Task: estimate the DFT (r2SCAN) result for Ta4HfC4 (No. 87).
Answer: cell volume per atom 12.5 Å³/atom

Q: What does DFT (r2SCAN) give for Zn3CuC2 (No. 156)?
A: The cell volume per atom is 13.1 Å³/atom.

Q: What does r²SCAN+U give for LiScMo3O8 (P63mc)?
A: The cell volume per atom is 11.1 Å³/atom.

Task: estimate the DFT (r2SCAN) result for Sc2NF3 (No. 166).
Answer: cell volume per atom 11.4 Å³/atom